DFT results

| compound | space group | case | method | remark | WF [eV] |
|---|---|---|---|---|---|
| Pt2Rh | - | (0001) film, about 14 Å thick ({111} on the underlying cubic axes), with Ir for the outermost Pt | GGA-PBE | - | 5.51 |
| ordered RuP₀.₅As₀.₅ (010) surface | Pmc2₁ | 13.0 Å film | GGA-PBEsol | - | 4.05 |
| hexagonal sodium bismuthide (101̄0) surface | P6₃/mmc | 14.0 Å film | LAK | - | 3.17 |
| ordered PdGe₀.₅Si₀.₅ (001) surface | P2₁ | 10.7 Å film | GGA-PBE | doubtful: the cells may differ in a second way, such as a distortion that only some of them made, so their differences needn't come from the stated change | 4.44 |
| Hf₂Zr₂N₃ (112̄0) surface | R3m | 6.4 Å film | GGA-PBE | - | 3.41 |
| chromium tetraboride (110) surface | Immm | 7.2 Å film | GGA-PBE | doubtful | 5.19 |
| Nb2WVO8 | Cmm2 | (010) surface, 3.4 Å film | revPBE | not the ground state | 4.58 |
| Y3Au2 | P4/mbm | (100) surface, 8.0 Å film | r²SCAN | - | 3.48 |
| rhodium germanide | - | (001) surface slab, about 10 Å thick, with As for the outermost Ge | PBEsol+SOC | - | 4.95 |
| calcium hydride (110) surface | Fm3̄m | 22.8 Å film | LDA | - | 2.72 |
| WMo₂ (110) surface | I4/mmm | 4.4 Å film | GGA-PBEsol | - | 4.54 |
| HfZrS₃Te | Cm | two-dimensional structure, 1 layer | PBE+D3(BJ) | doubtful | 4.96 |
| GaBSb2 | R3m | (11-20) surface, 6.0 Å film | r²SCAN | - | 4.09 |
| FeCoB₂ (100) surface | Pmn2₁ | 9.0 Å film | GGA-PBE | - | 5.00 |
| HfZrSn2Te8 | - | sheet | r²SCAN | - | 5.32 |
| ordered PtS₀.₅Te₀.₅ | R3m | two-dimensional structure, 3 layers | LDA | doubtful | 4.83 |